crystal & symmetry & system & theory & remark & result \\
\hline
amorphous Co65W35 & - & melt-quenched, begun with parallel moments, atoms at rest & r²SCAN + Kubo-Greenwood on PBEsol geometries & the same calculation in PBEsol missed its lab check on glasses; not fully relaxed; this functional tends to overestimate metals' moments; a learned potential made the glass & residual resistivity of one spin channel alone (spin parallel to the starting moments) 280 μΩ cm; residual resistivity of one spin channel alone (spin antiparallel to the starting moments) 310 μΩ cm \\
interfacial N dangling bond backed by three Ga, with F added, in SiO2 on the polar faces of GaN & - & 1.1 Å into the GaN from interface 2, the N face, (000-1), of GaN against SiO2 & TASK & one site in one model; a metastable level in HSE06; a lower structure may be missing; the carrier is trapped on other atoms nearby; the same calculation in HSE06 missed its lab check & transition level above valence band of GaN (+1/0) 0.09 eV \\
amorphous HfO2/amorphous SiO2 heterostructure & - & interstitial O (charge -2; 1.1 Å into the amorphous HfO2 from the interface; nearest its centre are O at 0.0 Å, Si at 1.6 Å and Hf at 2.0 Å) in a stack & PBEsol on HSE06 geometries & atoms' shifts narrowly missed their lab check; one small model of the interface & initial-state O 1s binding-energy shift caused by the defect (one atom 2.6 Å from the defect's centre) -0.95 eV; initial-state O 1s binding-energy shift caused by the defect (one atom 2.7 Å from the defect's centre, the lower in value of 2 sorts there) -1.00 eV; initial-state O 1s binding-energy shift caused by the defect (one atom 2.7 Å from the defect's centre, the higher in value of 2 sorts there) -0.89 eV; initial-state O 1s binding-energy shift caused by the defect (one atom 2.8 Å from the defect's centre) -0.61 eV; initial-state O 1s binding-energy shift caused by the defect (one atom 2.9 Å from the defect's centre) -0.49 eV; initial-state O 1s binding-energy shift caused by the defect (one atom 3.7 Å from the defect's centre) -0.65 eV \\
AlN & - & B substitutional on Al complexed with a vacancy on the Al sublattice, charge -1, spin 1, about C1 symmetry, nucleus: N with 3 Al at 1.87 Å, 3.49 Å from the atom with the most spin & r²SCAN on HSE06 geometries & - & quadrupole coupling eQVzz/h of ¹⁴N 4.52 MHz; net spin on the atom (in its Voronoi cell) 0.696 electrons \\
hexagonal La2O3 & P-3m1 & Ni substitutional on La, charge +1, spin 2, about Cs symmetry, nucleus: La with 7 O at 2.37 to 2.76 Å, 3.93 Å from the atom with the most spin, mean of 2 alike & DD-PBE0 on HSE06 geometries & hardly checked against measurements for such a metal; a lower, rearranged state exists; the isotropic part lacks core polarization & isotropic ¹³⁹La hyperfine coupling a 3.91 MHz; axial ¹³⁹La hyperfine coupling b (A∥ = a + 2b) 1.05 MHz \\
aqueous oxidation of the Si-Si bond of SiF3-SiH2BH3⁻ (a cluster model of boron-doped silicon) by peracetic acid & - & 3 further explicit waters, etchant at 1 mol/L, multistep oxidation & ωB97M-V/SMD//B3LYP-D4 & this method missed its lab check & Gibbs energy barrier at 25 °C (largest rise from the reactants or any minimum reached first) 71.6 kJ/mol; log10 of the Eyring rate per bond in s⁻¹ (25 °C, 1 mol/L of etchant) 0.2; log10 of the second-order Eyring rate constant per bond in L mol⁻¹ s⁻¹ (25 °C, dilute limit) 0.2 \\
an O vacancy with added 2 H near the interface of amorphous ZrO2 on amorphous Al2O3 & - & 0.1 Å into the amorphous Al2O3 from interface 1 & TASK & one site in one model; the passivant doesn't stay bonded at the defect; the defect moves or rebonds away from this site; a nearby site is lower; a lower state of another sort isn't counted; its depth differs with its charge; the same calculation in HSE06 missed its lab check & transition level above valence band of amorphous ZrO2 (+4/+2) 3.01 eV \\
amorphous form of InGaZnO4 & - & hydroxyl's O at interstitial H (charge +1) & LAK on r²SCAN geometries & such values missed their lab check; a learned potential made the glass; some sites aren't minima in HSE06; some sites include a lasting rearrangement of the glass & size of the quadrupole coupling C_Q of ¹⁷O (mean over the 12 sites where it's bonded to 1 In and 2 Zn) 5.52 MHz \\
CH2C(O)CHCHCHCH on Pt(111) & - & - & rev-vdW-DF2 & this method missed its lab check & formation energy (against CH4(g), H2O(g) and H2(g)) 5.67 eV \\
transformation of HF plus SiF3(AsH2) into SiF4 plus AsH3 under aqueous conditions & - & undissociated molecules at 1 mol/L in pure water, no explicit solvent & DLPNO-CCSD(T)/CBS//B3LYP-D4 plus ωB97M-V/SMD solvation & checked against only a few measurements; the continuum hydrates HF too weakly & Gibbs energy of reaction at 25 °C -96.9 kJ/mol \\
NaTaO3 with the perovskite structure & - & (001) film at +2% biaxial strain, space group P1, pseudocubic axes a ≤ b & PBEsol on r²SCAN+rVV10 geometries & not checked against measurements & mean Born effective charge of O along a -3.04 e; mean Born effective charge of O along b -3.15 e; mean Born effective charge of O along c -3.13 e \\
amorphous HfO2 on amorphous In3GaZn2O8 & - & In atom (bonded to 5 O at 2.02 to 2.20 Å; 2.9 Å from the defect's centre; 1.1 Å into the amorphous In3GaZn2O8 from the interface) at interstitial O (charge 0; 1.0 Å into the amorphous HfO2 from the interface) in a stack & r²SCAN ΔSCF on HSE06 geometries & atoms' shifts narrowly missed their lab check; one small model of the interface & core-level In 3d binding-energy shift (relative to the same atom without the defect) -0.04 eV \\
Zn at the Σ11 STGB (boundary plane (332), tilt axis [1-10]) in fcc Cu & - & substituting for Cu, 0.83 solute atoms per nm² & LAK + Landauer transport & the same calculation in r2SCAN missed its lab check on pure metals' clean boundaries; may not be converged & specific resistance added to the clean boundary's -0.005 fΩ m²; specific resistance 0.182 fΩ m²; mean electron reflection probability 16.9 %; Landauer conductance per area 0.9308 ×10¹⁵ S/m² \\
Hf-substituted ZnO in the rocksalt structure (cation-site occupancy: 4.17% Hf, 4.17% compensating vacancies) & - & stress-free, one quasi-random Zn44Hf2O48 cell & HSE06 on r²SCAN+rVV10 geometries & the same calculation in r2SCAN+rVV10 missed its lab check & energy relative to the wurtzite phase 172.8 meV per formula unit \\
β-Si3N4(0001) with 6.0 NH2 and 6.0 NH per nm² & - & etch step (*N)TiF3 + HCl(g) → *NH + TiClF3(g) (HCl breaking the last Ti-N back bond; once the site has reacted with 2 HF; Ti in place of the reacting Si atom; the site also has a dative bond to *NH; the site also has a dative bond to *NH2), 1.50 nm² cell & r²SCAN+rVV10 & the reference surface relaxed to a lower form; so low a frequency is only rough & lower bound on the transition state's imaginary frequency 138 cm-1 \\
diffusion of the Si self-interstitial along the coincidence interface of B20 CoSi(001) with Ti(0001) & - & matched at 6:15 surface cells, rotated by 0°, Ti strained by 3.4% and -0.5% & GGA-PBEsol & the same calculation in r2SCAN missed its lab check; an idealized interface; metastable, as the host can rebuild around the defect; not relaxed in its magnetic state; the defect's lowest form includes an antisite, and might come apart; the interface was relaxed in a higher electronic state & segregation energy from the same defect in bulk CoSi (negative if bound) -5.95 eV \\
amorphous In-Ga-Zn-O (In:Ga:Zn = 3:1:2) & - & In atom (bonded to 5 O; to 6 O without the defect; 2.65 Å from the defect) at an O vacancy (charge 0; the missing O was bonded to 4 In; nearest metals In at 2.0 Å, In at 2.1 Å, In at 2.2 Å, In at 2.6 Å and Ga at 3.5 Å) & r²SCAN & not checked against measurements; a learned potential made the glass; includes a lasting rearrangement of the glass; with the core hole its sign may differ & initial-state In 1s binding-energy shift (relative to its element's mean in the defect-free film) 0.32 eV; initial-state In 1s binding-energy shift (relative to the same atom without the defect) 0.31 eV \\
aqueous cleavage of the Si-O bond of Si(OH)2-O in the ring Si(OH)2O(SiH2O)3 (a cluster model of SiO2) by HF2⁻ with NH4⁺ & - & 3 further explicit waters, etchant at 1 mol/L, its parts already together, associative path & ωB97M-V/C-PCM//B3LYP-D4 & this method missed its lab check; the change with temperature is unreliable & log10 of the Eyring rate per bond in s⁻¹ (80 °C, 1 mol/L of preassociated etchant) 4.4 \\
reaction Al(CH3CH(CH2)CH3)3Br* → Al(CH3CH(CH2)CH3)2Br* + CH3CH(CH2)CH3* on Al-terminated D023-ZrAl3(110) & - & - & harmonic transition-state theory on r²SCAN+rVV10//rev-vdW-DF2 & the same calculation in rev-vdW-DF2 missed its lab check on barriers; only an estimate, as no saddle converged & log10 of the forward rate constant in s⁻¹ (200 °C) 8.9; log10 of the forward rate constant in s⁻¹ (300 °C) 9.6; log10 of the forward rate constant in s⁻¹ (400 °C) 10.0; log10 of the backward rate constant in s⁻¹ (300 °C, per site at unit coverages) 3.7 \\
a single Al adatom at a B step (with a triangular microfacet) of Re(0001) & - & - & r²SCAN+rVV10 & - & energy at the step's foot relative to the terrace -0.666 eV \\
BN & F-43m & Ni substitutional on B, charge +1, spin 1, about Cs symmetry, nucleus: N with 4 B at 1.55 to 1.57 Å, 3.97 Å from the atom with the most spin, mean of 2 alike & r²SCAN on HSE06 geometries & in a test radical the isotropic part was over 25% off the all-electron value & isotropic ¹⁴N hyperfine coupling a 2.58 MHz; axial ¹⁴N hyperfine coupling b (A∥ = a + 2b) 0.80 MHz \\
Ta2N & P-3m1 & free-standing [2-1-10] nanowire (d = 0.47 nm), 4 atoms per repeat, as Ta2N2 & PBEsol on rescaled r²SCAN geometries & - & largest atomic magnetic moment 0.20 μB; lowest atomic magnetic moment (negative if opposed to the largest) -0.20 μB; net sum of the atomic magnetic moments (per 4-atom cell) 0.00 μB \\
amorphous In-Zn oxide (In:Zn = 2:1) & - & Zn atom (bonded to 4 O; 3.10 Å from the defect) at two interstitial H from a split H2 (charge 0; as one H on metal and a hydroxyl; the metals nearest to either H are Zn at 1.7 Å, In at 2.1 Å, In at 2.6 Å, In at 2.8 Å and In at 2.9 Å) & r²SCAN & not checked against measurements; a learned potential made the glass; with the core hole its sign may differ & initial-state Zn 1s binding-energy shift (relative to its element's mean in the defect-free film) -0.15 eV; initial-state Zn 1s binding-energy shift (relative to the same atom without the defect) -0.04 eV \\
MgO & - & N substitutional on O complexed with a Ti substitutional on Mg, charge +2, spin 1/2, about C2v symmetry, nucleus: Ti with 5 O at 1.98 to 2.01 Å and 1 N at 2.00 Å, part of the defect, 2.0 Å from the atom with the most spin & DD-PBE0 on HSE06 geometries & - & net spin on the atom (in its Voronoi cell) -0.020 electrons \\
Ge(100)-(2×1) slab with one H per dimer atom, after 2.3 HCl molecules per nm² are adsorbed & - & reaction HCl(g) → HCl(surface, split or whole), 1.28 nm² cell & rev-vdW-DF2//r²SCAN+rVV10 & r2SCAN+rVV10 missed its lab check on metals; a rebuilt layer, which a real surface needn't reach & mean reaction energy (from zero up to this coverage) -0.53 eV; mean reaction energy (from 1.6 per nm² up to this coverage) -0.33 eV \\
dissociation of adsorbed SiHCl3 into adsorbed SiCl3 and H on PF3-precovered Ni/Si-terminated NiSi(111) (2.6 PF3/nm²) & - & 1.16 nm² cell & rev-vdW-DF2 & - & Si-H distance in the transition state (breaking bond) 1.59 Å; magnitude of the transition state's imaginary frequency (rigid slab) 230 cm-1; net Bader charge on the adsorbate in the transition state -0.21 e; zero-point correction to the forward barrier -0.08 eV \\
H loss from PH3* to give PH2* and H* on the Si-terminated (10-11) facet of hexagonal-phase MoSi2 & - & - & RPBE//rev-vdW-DF2 & not checked against measurements; the surface itself rearranges & reaction energy (each species adsorbed separately) -0.79 eV \\
W & Im-3m & free-standing 1.12 nm thick (110) film, 5 atomic layers, with 7 N atoms/nm² adsorbed in an ordered layer on the top face, 300 K, current along [1-1-1] & r²SCAN & not checked against measurements & ballistic conductance per width 11.7 G₀/nm; ballistic conductance per cross-sectional area 0.811 ×10¹⁵ S/m²; ratio to the bulk's ballistic conductance per area 0.973; ratio to the bulk's conductivity (at the same constant relaxation time) 0.656; ratio to the clean film's ballistic conductance (along the same crystal direction) 0.715 \\
Si & - & substitutional Au dopant complexed with the Fe interstitial, charge +1, spin 1, about Cs symmetry, nucleus: Si with 3 Si at 2.36 to 2.38 Å, 1 Au at 2.49 Å and 1 Fe at 2.57 Å, 2.57 Å from the atom with the most spin, mean of 2 alike & r²SCAN on HSE06 geometries & may be spin-contaminated; the isotropic part lacks core polarization & isotropic ²⁹Si hyperfine coupling a 14.9 MHz; axial ²⁹Si hyperfine coupling b (A∥ = a + 2b) 5.71 MHz \\
bare (111)-oriented rhodium surface & - & ordered monolayer of the thiol C11H22S (R-SH → RS* + ½ H2, R = undec-10-enyl), 4.02 molecules per nm², 1 per cell & rev-vdW-DF2 & not checked against measurements & reaction energy per molecule (from the uncoated surface and the gas, negative if favourable) -2.83 eV; reaction energy per area (from the uncoated surface and the gas, negative if favourable) -11.4 eV/nm²; work function of the uncoated surface 5.47 eV \\
amorphous In-Ga-Zn-O (In:Ga:Zn = 4:1:1) & - & O atom (bonded to 2 In, 1 Ga and 1 Zn; 3.64 Å from the defect) at an O vacancy holding one H (charge +1; as H on metal; the missing O was bonded to 2 In and 1 Ga; nearest metals Ga at 1.7 Å, In at 2.4 Å, In at 2.6 Å, In at 3.3 Å and In at 3.6 Å) & HSE06 on r²SCAN geometries & such values missed their lab check; a learned potential made the glass & quadrupole coupling C_Q of ¹⁷O -1.92 MHz \\
first intermediate of Si-N bond cleavage by OH⁻ in the silicon nitride cluster model Si(NH2)2(OH)-NHSiH3 in aqueous solution & - & 4 further explicit waters, etchant at 1 mol/L, associative path; at this point: adduct & B3LYP-D4/C-PCM & - & Si-N distance (bond to the leaving group) 1.763 Å \\